Y₃AlO₆ (space group R3̄)
functional: G0W0 from r²SCAN, with spin-orbit coupling where it matters, at 300 K
density-of-states mass of the holes by G0W0: 5.73 mₑ

Bi₂WO₆ (space group Aea2)
functional: G0W0 from r²SCAN, with spin-orbit coupling where it matters, at 300 K
density-of-states mass of the holes by G0W0: 3.52 mₑ

Ba₂Ca₂Sb₂S (space group I4/mmm)
functional: G0W0 from r²SCAN, with spin-orbit coupling where it matters, at 300 K
density-of-states mass of the holes by G0W0: 0.61 mₑ

KVO₃ (space group Pbcm)
functional: G0W0 from r²SCAN, with spin-orbit coupling where it matters, at 300 K
density-of-states mass of the holes by G0W0: 7.44 mₑ